Crystal  Space group  Case  Functional  Remark  Result
As₃CsMgZn₃  Pmm2, no. 25  on the lattice of CsCdZn3As3  PBEsol  without LO-TO splitting  highest phonon wavenumber at q = 0 (without LO–TO splitting) 303 cm-1
AlGa₂P₂Sb  Cm, no. 8  -  HSE06  -  calculated Eg 1.48 eV